{"compound": "amorphous indium gallium oxide with an atomic In:Ga ratio of 1:5", "system": "Ga atom (bonded to 4 O at 1.82 to 1.86 Å), defect-free, melt-quenched sample 5", "method": "r2SCAN meta-GGA", "remark": "such values missed their lab check; a learned potential made the glass", "quadrupole coupling C_Q of ⁷¹Ga [MHz]": -17.6, "field-gradient asymmetry η": 0.42}
{"compound": "amorphous gallium zinc oxide with an atomic Ga:Zn ratio of 2:1", "system": "Ga atom (bonded to 5 O; 3.84 Å from the defect) at interstitial H (charge -1; as H on metal; nearest metals Ga at 1.6 Å, Zn at 2.1 Å, Ga at 2.3 Å, Ga at 2.9 Å and Ga at 3.1 Å)", "method": "LAK on r2SCAN geometries", "remark": "such values missed their lab check; a learned potential made the glass; usually not the lowest form at this charge; includes a lasting rearrangement of the glass; the sign means little, as η is near 1", "quadrupole coupling C_Q of ⁷¹Ga [MHz]": 19.3}
{"compound": "amorphous mixed oxide of indium, gallium and zinc in the atomic proportions 2:3:1", "system": "Ga atom (with a share of the trapped electrons; neighbours O at 1.84, 1.96 and 2.15 Å; nearest metal In at 2.84 Å; 1.49 Å from the defect) at an O vacancy (charge 0; the missing O was bonded to 1 In and 2 Ga; nearest metals Ga at 1.5 Å, In at 1.9 Å, Ga at 2.4 Å, Ga at 3.3 Å and Ga at 3.7 Å)", "method": "r2SCAN meta-GGA", "remark": "such values missed their lab check; a learned potential made the glass", "quadrupole coupling C_Q of ⁷¹Ga [MHz]": -34.9, "field-gradient asymmetry η": 0.86}
{"compound": "amorphous gallium zinc oxide with an atomic Ga:Zn ratio of 1:1", "system": "Ga atom (with a share of the trapped electrons; neighbours O at 1.86, 1.87 and 1.89 Å; nearest metal Ga at 2.58 Å; 2.88 Å from the defect) at interstitial H (charge -1; as a hydroxyl; nearest metals Zn at 2.6 Å, Ga at 2.6 Å, Zn at 2.7 Å, Zn at 2.8 Å and Ga at 2.9 Å)", "method": "r2SCAN meta-GGA", "remark": "such values missed their lab check; a learned potential made the glass; metals trap two of the electrons; the sign means little, as η is near 1", "quadrupole coupling C_Q of ⁷¹Ga [MHz]": 10.1, "field-gradient asymmetry η": 0.83}
{"compound": "amorphous gallium zinc oxide with an atomic Ga:Zn ratio of 5:1", "system": "Ga atom (bonded to 4 O; 2.53 Å from the defect) at interstitial H (charge -1; as H on metal; nearest metals Ga at 1.5 Å, Zn at 2.1 Å, Ga at 2.5 Å, Ga at 2.8 Å and Ga at 2.9 Å)", "method": "HSE06 on r2SCAN geometries", "remark": "such values missed their lab check; a learned potential made the glass; usually not the lowest form at this charge", "quadrupole coupling C_Q of ⁷¹Ga [MHz]": 13.1}
{"compound": "amorphous Ga₂O₃", "system": "Ga atom (bonded to 4 O; to 5 O without the defect; 3.86 Å from the defect) at an O vacancy holding two H (charge +2; as one H on metal and a hydroxyl; the missing O was bonded to 3 Ga; nearest metals Ga at 1.9 Å, Ga at 2.3 Å, Ga at 2.5 Å, Ga at 2.7 Å and Ga at 2.9 Å)", "method": "r2SCAN meta-GGA", "remark": "such values missed their lab check; a learned potential made the glass", "quadrupole coupling C_Q of ⁷¹Ga [MHz]": 15.9, "field-gradient asymmetry η": 0.62}
{"compound": "amorphous mixed oxide of indium, gallium and zinc in the atomic proportions 1:4:1", "system": "Ga atom (bonded to 4 O; 3.72 Å from the defect) at an O vacancy holding one H (charge -1; as H on metal; the missing O was bonded to 1 In, 2 Ga and 1 Zn; nearest metals Ga at 1.7 Å, Zn at 2.1 Å, In at 2.3 Å, Ga at 2.6 Å and Ga at 3.4 Å)", "method": "r2SCAN meta-GGA", "remark": "such values missed their lab check; a learned potential made the glass; metals trap two of the electrons, and in HSE06 such forms are almost never as stable as charge +1; includes a lasting rearrangement of the glass", "quadrupole coupling C_Q of ⁷¹Ga [MHz]": -18.6, "field-gradient asymmetry η": 0.69}
{"compound": "amorphous In-Ga oxide (In:Ga = 1:1)", "system": "Ga atom (with a share of the trapped electrons; neighbours O at 1.83, 1.85 and 1.94 Å; nearest metal In at 2.57 Å; 1.59 Å from the defect) at an O vacancy (charge 0; the missing O was bonded to 1 In and 2 Ga; nearest metals In at 1.3 Å, Ga at 1.6 Å, In at 3.5 Å, Ga at 3.5 Å and Ga at 3.5 Å)", "method": "LAK on r2SCAN geometries", "remark": "such values missed their lab check; a learned potential made the glass; includes a lasting rearrangement of the glass", "quadrupole coupling C_Q of ⁷¹Ga [MHz]": 19.3, "field-gradient asymmetry η": 0.74}
{"compound": "amorphous InGaZnO4 (cooled at 3 K/ps)", "system": "Ga atom (bonded to 5 O; 3.59 Å from the defect) at interstitial H (charge +1; as a hydroxyl; nearest metals In at 2.6 Å, In at 2.6 Å, In at 2.6 Å, Zn at 2.7 Å and Zn at 3.0 Å)", "method": "HSE06 on r2SCAN geometries", "remark": "such values missed their lab check; a learned potential made the glass", "quadrupole coupling C_Q of ⁷¹Ga [MHz]": -18.2}
{"compound": "amorphous In-Ga oxide (In:Ga = 2:1)", "system": "Ga atom (with a share of the trapped electrons; neighbours O at 1.88, 1.92 and 1.96 Å; nearest metal In at 2.77 Å; 1.6 Å from the defect) at an O vacancy (charge 0; the missing O was bonded to 2 In and 1 Ga; nearest metals Ga at 1.6 Å, In at 2.0 Å, In at 2.6 Å, In at 3.1 Å and In at 3.4 Å)", "method": "HSE06 on r2SCAN geometries", "remark": "such values missed their lab check; a learned potential made the glass", "quadrupole coupling C_Q of ⁷¹Ga [MHz]": -16.6, "field-gradient asymmetry η": 0.66}